{"compound": "CdS", "space_group": "P42/mnm", "system": "under uniaxial strain of -1.2% in the [110] direction", "method": "evGW@r2SCAN", "calculated band-gap energy [eV]": 2.61, "experiment": "unstrained CdS (P63mc): band gap 2.4 eV (bulk)"}